When the In_W defect (site 2 of 2) in TaNbW2Se8 [P3m1, no. 156] (1 in 8) is calculated with rVV10, the DOS near E_F (about ±0.4 eV) is 0.541 states/eV per atom.

When an ordered BaSe0.5Te0.5(11-20) slab [R-3m, no. 166] (14.3 Å film) is calculated with SevenNet-l3i5 (machine-learned potential), the γ_surf is 0.47 J/m^2.

We ran r2SCAN+SOC on the Na_Hf defect (4-fold site) in Hf3Ge2 [P4/mbm, no. 127] (1 in 18) and found that its DOS near E_F (about ±0.4 eV) is 0.545 states/eV per atom.

We ran r2SCAN+rVV10 on ScTiNi [Pnma, no. 62] and found that its enthalpy of formation is -0.37 eV per atom.